[RPBE at r2SCAN's lattice] C-type O3Sc2, vacancy-H pair (V_O–H_i), charge state +1, C1 symmetry (remark: the H fills the vacancy): average distance between the defect H atom and 4 neighboring Sc atoms = 2.211 Å